Compound, Case, Method, Remark, Si Bader charge (ground state) [e], Bader charge of Si with the core hole (hole charge included) [e]
Cl–Si(100)(2×1) with one Si–Cl bond per dimer atom, "surface Si atom (bonded to 4 Si and Cl; 2.9 Å below the adsorbate-free surface's top heavy atom) beside intact adsorbed 1,3-dimethylimidazol-2-ylidene, at a coverage of 0.85/nm²", r²SCAN on r²SCAN+rVV10 geometries, a bond of the surface opens, 0.54, -1.02
a-SiO2 with F coverage of 4.1 nm⁻², "surface Si atom (bonded to 3 O, and to Cl of the adsorbate; 3.4 Å below the adsorbate-free surface's top heavy atom) beside reacted BCl3 (split into BCl2 (on O) and Cl (on Si)), at a coverage of 0.69/nm²", r²SCAN on r²SCAN+rVV10 geometries, "one small patch, and a learned potential made the glass; the surface is metastable, as it has a lower form; other products may be lower", 3.16, 3.22